Computed values

Crystal; Space group; Method; Result
GaZn3Cu6; P21/m; r2SCAN meta-GGA; "γ (most stable face and termination) 1.17 J m⁻²; work function of the most stable termination of the lowest-energy surface 4.57 eV"
Cu2Sr4O7; C2/m; r2SCAN meta-GGA; "shear modulus 56 GPa; Young's modulus 143 GPa"
HfLi2Se3; C2/m; HSE06 hybrid DFT; computed bandgap 1.96 eV
MgK2Se2; Ibam; r2SCAN+rVV10; "shear modulus 10 GPa; Young's modulus 27 GPa"